Computed values

When Ba2Pd3O8 (No. 166) is calculated with r2SCAN meta-GGA, the shear modulus G is 32 GPa and the Young's modulus (Y) is 88 GPa.